Compound; Symmetry; Method; Remark; Total energy with respect to the P4/mnc structure [meV atom⁻¹]
cubic potassium chlorostannate; Fm-3m, cubic; PBE; doubtful: it includes the strain energy of another functional's geometry; 6.15
K2GeBr6; Fm-3m; LAK; doubtful: it includes the strain energy of another functional's geometry; 6.97